HSE predicts that Nb₅CrMn₄(110) in P4/mmm (8.6 Å thick) has a calculated band gap of 0.0 eV.
HSE12s gives CoPtCuAl₅(110) in P4mm (10.0 Å thick) a calculated band gap of 0.0 eV.